Si(001)/SiO2 interface, model 2, Si dangling bond (backed by three Si, a model of the Pb1 centre) near the interface, 1.1 Å from interface 2 on the Si side; TASK (remark: one site in one model; one charge is only metastable; the same calculation in HSE06 failed its lab check); Et − Ev (+1/0), Si: -0.22 eV
an O vacancy near the interface of HfO2/SiO2 on Si(001), 0.1 Å into the amorphous HfO2 from interface 2, the first interface of SiO2 with HfO2, at a site bonded to 2 Hf + 1 Si; HISS (remark: one site in one model; one charge is only metastable; the glass itself may hold the carrier; the defect moves or rebonds away from this site; includes a wider rearrangement of the stack; not converged with the cell's size; a lower structure may be missing; the same calculation in HSE06 missed its lab check); Et − Ev (+2/+1), Si: 2.33 eV
missing N atom near the interface of a Si3N4 film on Si(001), layer: amorphous Si3N4, distance from interface 1: 2.4 Å, bonded atoms: 3 Si; DFT (r2SCAN) (remark: one site in one model; one charge is only metastable; the same calculation in HSE06 missed its lab check); Et − Ev (0/-1), Si: -0.13 eV
interstitial H near the Si4O5N2/Si(001) interface, 0.9 Å deep in the Si from interface 1, bonds to 1 N at charge +1 vs. 1 Si at charge -1; DFT (r2SCAN) (remark: one site in one model; a metastable level in HSE06; a lower state of another sort isn't counted; the same calculation in HSE06 missed its lab check); Et − Ev (0/-1), Si: 0.13 eV